Simulation summary

A Ti–H defect pair (Ti_Hf–H_i) in ordered Hf0.5Zr0.5O2 (space group Pc) (polar orthorhombic phase, Hf and Zr in alternate (001) planes, charge +1, atom: Hf with 7 O at 2.02 to 2.29 Å, 2.7 Å from the defect) was studied in HSE06 ΔSCF on r2SCAN geometries (remark: such values missed their lab check, which had only other elements; the frozen core may make Hf's shifts 10 to 20% too large), where its Hf 4f binding energy shift with respect to the pristine bulk equals 0.22 eV.
A Hf atom (bonded to 5 O at 2.00 to 2.18 Å and 1 H at 2.04 Å; bonded to the added H; 4.0 Å into the amorphous HfO2 from the SiO2/HfO2 interface nearest the channel's lower face) at interstitial H (charge -1; 3.7 Å into the amorphous HfO2 from the SiO2/HfO2 interface nearest the channel's lower face) in a stack of HfO2/SiO2 on Si(110) was studied in PBEsol ΔSCF on HSE06 geometries (remark: atoms' shifts narrowly missed their lab check; one small model of the interface; includes a wider rearrangement of the stack; a final state kept from drawing electrons into an empty level; the frozen core made Hf's shifts 21% too large in test molecules), where its Hf 4f core-electron binding energy shift (ΔCEBE), zeroed at the interior average of the amorphous HfO2 film without the defect equals -0.21 eV, its Hf 4f binding energy shift due to initial-state effects, relative to the line averaged over the interior of the amorphous HfO2 before the defect is introduced equals -0.14 eV and its total minus initial-state Hf 4f BE shift, both measured from the mean line inside the amorphous HfO2 with the defect absent equals -0.07 eV.
A Hf atom (bonded to 6 O at 2.01 to 2.22 Å; 2.2 Å from the defect's centre; 1.1 Å into the orthorhombic Hf0.5Zr0.5O2 from the interface) at an O vacancy (charge +2; at the interface) in a stack of interface model of orthorhombic Hf0.5Zr0.5O2(100) on a-Al2O3 was studied in HSE06 ΔSCF (remark: atoms' shifts narrowly missed their lab check; one small model of the interface; the alloy is an ordered stand-in; the frozen core made Hf's shifts 21% too large in test molecules), where its Hf 4f core-level binding-energy shift relative to the mean line inside the defect-free orthorhombic Hf0.5Zr0.5O2 equals 1.09 eV.
Within r2SCAN ΔSCF on HSE06 geometries, a Hf atom (bonded to 5 O at 1.95 to 2.20 Å and 1 H at 2.02 Å; bonded to the added H; 0.8 Å into the amorphous HfO2 from the interface) at an O vacancy with added H (charge +1; 1.2 Å into the amorphous HfO2 from the interface) in a stack of amorphous HfO2 on an amorphous SiO2 substrate (remark: atoms' shifts narrowly missed their lab check; one small model of the interface; the frozen core made Hf's shifts 21% too large in test molecules) is found to have a Hf 4f core-electron binding energy shift (ΔCEBE), zeroed at the interior average of the amorphous HfO2 film without the defect of 0.32 eV.
Within HSE06 ΔSCF, a Hf atom (bonded to 7 O at 2.05 to 2.32 Å; bonded to the added O; 3.2 Å into the amorphous HfO2 from the interface) at interstitial O (charge 0; 2.8 Å into the amorphous HfO2 from the interface) in a stack of amorphous HfO2 on an amorphous In3GaZn2O8 substrate (remark: atoms' shifts narrowly missed their lab check; one small model of the interface; includes a wider rearrangement of the stack; atoms move off their sites; the frozen core made Hf's shifts 21% too large in test molecules) is found to have a Hf 4f core-electron binding energy shift (ΔCEBE), zeroed at the interior average of the amorphous HfO2 film without the defect of 0.43 eV.
Within HSE06 ΔSCF, a Hf atom (bonded to 6 O at 2.02 to 2.16 Å; 2.4 Å from the defect's centre; 3.9 Å into the orthorhombic Hf0.5Zr0.5O2 from the interface) at an O vacancy (charge +2; 4.5 Å into the orthorhombic Hf0.5Zr0.5O2 from the interface) in a stack of interface model of orthorhombic Hf0.5Zr0.5O2(100) on a-SiO2 (remark: atoms' shifts narrowly missed their lab check; one small model of the interface; the alloy is an ordered stand-in; includes a wider rearrangement of the stack; the frozen core made Hf's shifts 21% too large in test molecules) is found to have a Hf 4f core-level binding-energy shift relative to the mean line inside the defect-free orthorhombic Hf0.5Zr0.5O2 of 0.34 eV.
A S–Sn defect pair (S_O–Sn_Hf) in m-HfO2 (charge 0, on the O site with 3 Hf at 2.04 to 2.14 Å, atom: Hf with 6 O at 2.04 to 2.28 Å and 1 S at 2.52 Å, 2.5 Å from the defect) was studied in HSE06 ΔSCF on r2SCAN geometries (remark: such values missed their lab check, which had only other elements; the frozen core may make Hf's shifts 10 to 20% too large), where its Hf 4f binding energy shift with respect to the pristine bulk equals -0.20 eV.
A Hf atom (bonded to 5 O at 2.03 to 2.12 Å and 2 Pt at 2.95 to 3.15 Å; 4.2 Å from the defect's centre; 2.7 Å into the amorphous HfO2 from the electrode's outer plane) at H on O's site (1.9 Å into the amorphous HfO2 from the electrode's outer plane) in a stack of amorphous HfO2 between Pt(111) electrodes was studied in PBEsol ΔSCF on r2SCAN geometries (remark: atoms' shifts narrowly missed their lab check; one small model of the interface; the stack has a lower, rebuilt form; includes a wider rearrangement of the stack; atoms move off their sites; the frozen core made Hf's shifts 21% too large in test molecules), where its Hf 4f core-level shift relative to the same atom in the defect-free structure equals 0.27 eV, its initial-state contribution to the Hf 4f core-level shift relative to the same atom without the defect equals 0.43 eV and its ΔE_B^final(Hf 4f), screening term only, vs. the same atom without the defect equals -0.16 eV.